Computed values

Formula	Space group	Method	Remark	Highest optical phonon frequency at Γ [cm⁻¹]
CuMo2Nb3	P4/mmm, no. 123	PET-OMat-S (machine-learned potential)	without LO-TO splitting	238
Al4CuPd3La2	P-4m2, no. 115	PET-OMAD-S (machine-learned potential)	without LO-TO splitting	291
Mo4WNb5	P4/mmm, no. 123	GGA-PBEsol	without LO-TO splitting	261
CaMg6Lu	P-6m2	MACE-MPA-0 (machine-learned potential)	without LO-TO splitting	221
TiFePb	P63/mmc	PET-OMat-S (machine-learned potential)	not the ground state; without LO-TO splitting	242
Ni2TaAl	P4/mmm, no. 123	GGA-PBEsol	without LO-TO splitting	323
Ru7Sn3	C2/m	GGA-PBEsol	without LO-TO splitting	247
Mn8CrW3	P3m1, no. 156	MACE-MPA-0 (machine-learned potential)	without LO-TO splitting	290